Formula, Space group, System, Theory, Remark, Substitution energy [eV]
trigonal Ga4Al2PSb5, P3m1, "Mg substitutional on Ga (Mg_Ga) (site 4 of 4), substitution level 1/12", hybrid DFT (HSE06), doubtful: it includes the strain energy of another functional's geometry, 0.42
hexagonal Ti2AlN, P63/mmc, "Li substitutional on Al (Li_Al), substitution level 1/8", DFT (r2SCAN), -, 1.72
monoclinic Ca5VO6, C2/m, "N substitutional on O (N_O) (site 1 of 2), substitution level 1/24", r2SCAN+rVV10, not the ground state; doubtful: it includes the strain energy of another functional's geometry, 3.85
D022 TaPd3, I4/mmm, "Pb substitutional on Ta (Pb_Ta), substitution level 1/9", DFT (r2SCAN), -, 1.05
orthorhombic Ba3Cu2Fe2O5Se2, Fmmm, "Pb substitutional on Cu (Pb_Cu), substitution level 1/4", DFT (PBEsol), not the ground state; doubtful: it relaxed to a cell whose proportions differ from the given one's by over 8%, 1.66
magnetite (Fe3O4), Fd-3m, "Br substitutional on O (Br_O), substitution level 1/16", hybrid DFT (HSE06), doubtful: it includes the strain energy of another functional's geometry, 2.81
laitakarite (Bi4Se3), R-3m, "Na substituting for Bi (6-fold site), 1 in 16", PET-MAD-S 1.6+D3(BJ) (machine-learned potential), -, -1.91
rhombohedral FeRh4Si2, R-3m, "Ni substitutional on Fe (Ni_Fe), substitution level 1/4", DFT (r2SCAN), -, 0.29
pseudowollastonite-type SrSiO3, -, "In substitutional on Sr (In_Sr) (site 2 of 2), substitution level 1/6", DFT (PBEsol), -, 5.68
tetragonal GeS2, I-42d, "Au substitutional on Ge (Au_Ge), substitution level 1/10", DFT (PBEsol), -, 3.07
MoFe2Al, Fm-3m, "Pb substituting for Mo, 1 in 8", PET-OMat-S (machine-learned potential), not the ground state, 1.78
orthorhombic Y2Au3Al4Sn, C222, "Ga substitutional on Al (Ga_Al) (site 1 of 3), substitution level 1/12", DFT (r2SCAN), -, 0.36
ZrTaS2Te2, P3m1, "Nb substituting for Ta, 1 in 4", r2SCAN+D3(BJ), -, -0.25
Zr2AuC, P63/mmc, "Si substituting for C, 1 in 8", hybrid DFT (HSE06), doubtful: it includes the strain energy of another functional's geometry, 2.08
V6SnGe, Pm-3, "Ga substituting for Sn, 1 in 4", hybrid DFT (HSE06), -, -0.46
rhombohedral Ba3CaNi, R-3m, "Zn substitutional on Ni (Zn_Ni), substitution level 1/7", hybrid DFT (HSE06), doubtful: it includes the strain energy of another functional's geometry, 0.02
orthorhombic Sr2MgRh4Ge3, C222, "Bi substitutional on Ge (Bi_Ge) (4-fold site), substitution level 1/9", DFT (LDA), doubtful: it includes the strain energy of another functional's geometry, 0.69
TiTaMoRu, F-43m, "Hf substituting for Ta, 1 in 8", hybrid DFT (HSE06), -, 0.53
fluorite-type PtSn2, -, "Ta substitutional on Pt (Ta_Pt), substitution level 1/8", DFT (r2SCAN), doubtful, 2.82
orthorhombic CdZnO2, Cmmm, "Sb substitutional on Cd (Sb_Cd), substitution level 1/8", hybrid DFT (HSE06), doubtful: it includes the strain energy of another functional's geometry, 1.03
KBS2, R-3c, "Na substituting for K, 1 in 6", hybrid DFT (HSE06), -, 0.48
Sr2PbO4-type Cd2SnO4, -, "Co substitutional on Cd (Co_Cd), substitution level 1/8", DFT (r2SCAN), -, 0.90
tetragonal Cs3LaI6, P42/m, "K substitutional on Cs (K_Cs) (next to 2 Cs and 8 I), substitution level 1/12", DFT (LDA), doubtful: it includes the strain energy of another functional's geometry, 0.34
rhombohedral Rb3SbF6, R3, "Sn substitutional on Sb (Sn_Sb), substitution level 1/4", PET-OMat-S (machine-learned potential), -, 0.23